- YCeH2Br4 (P-6m2, no. 187): r²SCAN+rVV10 shifted to the HSE06 gap refractive index at 589 nm (across c) 1.96, refractive index at 589 nm (along c) 1.88
- Sr6Cr2RuO12 (P-1): r²SCAN+U shifted to the HSE06 gap refractive index at 589 nm (at 11° from a) 1.87, refractive index at 589 nm (at 29° from c) 2.07, refractive index at 589 nm (perpendicular to the ac plane) 2.49
- WCsBr6 (R3m, no. 160): r²SCAN+U+rVV10 shifted to the HSE06 gap refractive index at 589 nm (across c) 2.20, refractive index at 589 nm (along c) 2.29
- Am2BaFr2O7 (I4/mmm, no. 139): r²SCAN shifted to the HSE06 gap refractive index at 589 nm (across c) 2.23, refractive index at 589 nm (along c) 2.28